Crystal & Symmetry & Case & Method & Remark & Result & measured \\
\hline
Pt$_{6}$Ca$_{2}$B & Fm-3m & - & DFT (r2SCAN) & with spin-orbit coupling & energy relative to the most stable decomposition products 41 meV per atom & - \\
C2N2 & Pbca & - & DD-RSH-CAM & - & computed band gap 8.52 eV & - \\
Sc$_{2}$GeTe$_{4}$ & C2/m & - & DFT (r2SCAN) & - & volume 29.9 A^3/atom & - \\
monoclinic yttrium oxyhydroxide & - & - & DFT (r2SCAN) & - & self-trapped electron level depth 2.52 eV; self-trapping energy of the electron polaron 0.43 eV; depth of the self-trapped electron level on Y 0.00 eV & - \\
SnMgLi$_{2}$S$_{4}$ & Pmn2$_{1}$ & - & hybrid DFT (HSE06) & - & computed band gap 3.46 eV & - \\
Ba2LaNbO6 & C2/m & (111) surface & band alignment in G0W0 (on r2SCAN's bands) & - & IP (G0W0) 6.61 eV; electron affinity χ of the lowest-energy surface from G_0W_0 1.66 eV & - \\
WBiSbO$_{6}$ & C2 & - & hybrid DFT (HSE06) & - & computed band gap 2.34 eV & - \\
ordered Ga$_{0.8}$Al$_{0.2}$Sb & R3m & - & hybrid DFT (HSE06) & - & computed smallest direct band-gap energy E$_{g}$,dir 0.97 eV & Ga0.8Al0.2Sb (alloy, F-43m): band gap 0.94 eV (300 K, cast ingot, p-type 8.6e17 to 2.8e18 cm-3, optical) \\
Cu$_{16}$CaSr$_{7}$Si$_{8}$Se$_{32}$(1-11) slab & P1 & - & DFT (r2SCAN) & - & surface energy σ 0.23 J m-2 & - \\
Zn$_{2}$TcTi$_{3}$ & P4/mmm & - & DFT (r2SCAN) & the magnetic order is undecided & net spin moment 0.00 μB per atom & - \\
Th$_{2}$N$_{2}$Te & I4/mmm & - & hybrid DFT (HSE06) & - & computed smallest direct band-gap energy E$_{g}$,dir 2.34 eV; computed band gap with SOC 1.94 eV & - \\
Co$_{16}$CdGe$_{7}$O$_{32}$ & Cm & - & hybrid DFT (HSE06) & - & crystal density 5.87 g cm⁻³; energy relative to the most stable decomposition products 35 meV per atom & - \\
Hf5O2 & C2/c & (100) surface & r2SCAN+rVV10 & - & surface energy σ 2.36 J m-2 & - \\
La3IrGe2 & Pnma & neutral La vacancy & DFT-PBEsol & - & ΔM$_{tot}$ per vacancy 0.00 Bohr magnetons & - \\
ordered CdTe$_{0.2}$S$_{0.8}$ & I-4m2 & $\mathrm{V_{S}}$[0], S-rich conditions & DFT (r2SCAN) & - & E$_{f}$ 2.95 eV & - \\
CdPrRbTe$_{3}$(010) slab & Cmcm & - & band alignment in G0W0 (on r2SCAN's bands) & 4f levels left out & IP (G0W0) 4.43 eV; EA (G0W0) 1.63 eV; G₀W₀ VBO for holes coming from rutile TiO$_{2}$ -3.75 eV; G_0W_0 min(CBO, VBO) vs. rutile TiO$_{2}$ -3.75 eV; electron barrier height Φ$_{e}$ from rutile-phase TiO$_{2}$ for the most stable surface in G0W0 3.16 eV & - \\